First-principles data

With DFT (r2SCAN), we obtain for rhombohedral BaTiO3 (R3m) a lowest Γ-point phonon frequency excluding acoustic modes (imaginary reported as negative) of 170.6 cm-1, an average ε∞ of 5.246, a zero-frequency electronic refractive index (directional average) of 2.290 and an optical anisotropy Δn (ne − no) of -0.110. Measurements on BaTiO3 (P4mm) find an electronic permittivity of 5.8 (from n squared). Measurements on BaTiO3 (tetragonal, P4mm) find a refractive index of 2.3 (mean index) and a size of the birefringence of 0.055 (single crystal, at 589 nm, 298 K).

Calculations on MnFe3 (Pm-3n, #223) with hybrid DFT (HSE06) (remark: doubtful: the cell and its end members may not have kept one structure) yield an enthalpy of mixing ΔH_mix with respect to pure Pm-3n manganese and Pm-3n iron of -349.4 meV per atom.

Calculations on I3BrCl4 (Pm, #6) with HSE06+D3(BJ) yield an incompressibility of 9 GPa.

Calculations on ZrVCSi (P-3m1, #164) with DFT-PBEsol yield a V/N of 13.4 Å3/atom.